Calculated properties

La2SbH3 [No. 164] (temperature: 300, bands: hse06, carriers: holes, doping: 19) was studied in phonons at Γ and the response to a field (r2SCAN), where its static permittivity, as AMSET was given it equals 30.2 and its polar phonon's effective energy equals 55 meV. KGaSbH [No. 156] (temperature: 300, bands: hse06, carriers: electrons, doping: 19) was studied in phonons at Γ and the response to a field (r2SCAN), where its static permittivity, as AMSET was given it equals 11.0 and its polar phonon's effective energy equals 24 meV. MgIBr [No. 156] (temperature: 300, carriers: holes, doping: 19) was studied in phonons at Γ and the response to a field (r2SCAN+rVV10), where its static permittivity, as AMSET was given it equals 6.7 and its polar phonon's effective energy equals 34 meV. orthorhombic bismuth triselenide [No. 62] (temperature: 300, bands: hse06, carriers: electrons, doping: 19) was studied in phonons at Γ and the response to a field (r2SCAN+D4), where its static permittivity, as AMSET was given it equals 66.5 and its polar phonon's effective energy equals 17 meV.